First-principles data

- fcc iridium (space group Fm-3m): DFT-r2SCAN G-modulus 239 GPa, modulus of elasticity in tension 593 GPa [measured: shear modulus = 200 GPa, Young's modulus = 538 GPa (fcc)]
- Sc2AlC MAX phase, spin-paired calculation: DFT-r2SCAN G-modulus 61 GPa, modulus of elasticity in tension 150 GPa
- orthorhombic Y6SbS4 (space group Cmcm): r²SCAN+rVV10 G-modulus 44 GPa, modulus of elasticity in tension 114 GPa
- rhombohedral YAg3Cl6 (space group R-3): DFT-r2SCAN G-modulus 8 GPa, modulus of elasticity in tension 22 GPa
- hexagonal TcRu (space group P-6m2): DFT-r2SCAN G-modulus 189 GPa, modulus of elasticity in tension 477 GPa
- trigonal BiIr2O6 (space group P-31m): DFT-r2SCAN G-modulus 59 GPa, modulus of elasticity in tension 156 GPa
- monoclinic Hf2Sb3Te (space group Cm): DFT-r2SCAN G-modulus 49 GPa, modulus of elasticity in tension 122 GPa
- MnRuAs2 (space group P21/m): DFT-r2SCAN G-modulus 65 GPa, modulus of elasticity in tension 162 GPa
- FePd2Se2 (space group Ibam): DFT-r2SCAN G-modulus 33 GPa, modulus of elasticity in tension 89 GPa
- orthorhombic AuGa (space group Pnma): DFT-PBEsol G-modulus 27 GPa, modulus of elasticity in tension 75 GPa
- orthorhombic Ga5As3Te3 (space group Pmm2): DFT-r2SCAN G-modulus 32 GPa, modulus of elasticity in tension 79 GPa
- K2Pb3(CO3)3F2 (space group P63/mmc): r²SCAN+rVV10 G-modulus 22 GPa, modulus of elasticity in tension 59 GPa
- anti-Th3P4-type Y4Sb3: DFT-r2SCAN G-modulus 34 GPa, modulus of elasticity in tension 88 GPa
- CuRhTe4 (space group P2/m): DFT-r2SCAN G-modulus 26 GPa, modulus of elasticity in tension 63 GPa
- orthorhombic MnMoTeO6 (space group P21212): r²SCAN+U+rVV10 G-modulus 32 GPa, modulus of elasticity in tension 83 GPa
- AgZnGaTe3 (space group I-42d): r²SCAN+rVV10 G-modulus 20 GPa, modulus of elasticity in tension 53 GPa
- tetragonal GeTe2 (germanium ditelluride) (space group I-42d): r²SCAN+rVV10 G-modulus 10 GPa, modulus of elasticity in tension 24 GPa
- rhombohedral Sr3FeRhO6 (space group R-3c): DFT-r2SCAN G-modulus 68 GPa, modulus of elasticity in tension 173 GPa
- FeIr3 (space group I4/mmm): DFT-r2SCAN G-modulus 168 GPa, modulus of elasticity in tension 426 GPa
- calcite-type vanadium(III) borate: r²SCAN+U G-modulus 96 GPa, modulus of elasticity in tension 250 GPa
- monoclinic SiPN3 (space group P21): DFT-r2SCAN G-modulus 117 GPa, modulus of elasticity in tension 277 GPa
- rhombohedral Sr3Fe2(SeO3)6 (space group R-3c): r²SCAN+U G-modulus 28 GPa, modulus of elasticity in tension 71 GPa
- monoclinic Hg2BeTe3 (space group Cc): r²SCAN+rVV10 G-modulus 20 GPa, modulus of elasticity in tension 52 GPa
- monoclinic LaSbO (space group P21/m): DFT-r2SCAN G-modulus 27 GPa, modulus of elasticity in tension 70 GPa
- NaPt3O6 (space group Cmmm): DFT-r2SCAN G-modulus 72 GPa, modulus of elasticity in tension 191 GPa
- orthorhombic YMoO3 (space group Pnma): r²SCAN+U G-modulus 71 GPa, modulus of elasticity in tension 190 GPa
- orthorhombic AlTi2O5 (space group Cmcm): r²SCAN+U G-modulus 83 GPa, modulus of elasticity in tension 219 GPa
- monoclinic Fe2Ni5 (space group C2/c): DFT-r2SCAN G-modulus 79 GPa, modulus of elasticity in tension 209 GPa
- rhombohedral Gd3YO6 (space group R-3): r²SCAN+rVV10 G-modulus 58 GPa, modulus of elasticity in tension 155 GPa
- rhombohedral ZrAl8C7 (space group R-3m): DFT-r2SCAN G-modulus 131 GPa, modulus of elasticity in tension 315 GPa
- tetragonal ordered CaTe0.25S0.75 (space group I4/mmm): DFT-r2SCAN G-modulus 37 GPa, modulus of elasticity in tension 90 GPa
- monoclinic Na3BiZn2O6 (space group C2/m): DFT-r2SCAN G-modulus 57 GPa, modulus of elasticity in tension 146 GPa